First-principles data

wurtzite CdS (P63mc), Ge substituting for S, 1 in 24 by r²SCAN+D3(BJ) -> total spin moment per cell 2 μB, maximum spin magnetic moment on a single atom 0.562 μB
tetragonal CaTiIr$_2$Ge (I$\bar{4}$m2, No. 119) by r²SCAN+D3(BJ)+SOC -> enthalpy of formation -0.74 eV atom⁻¹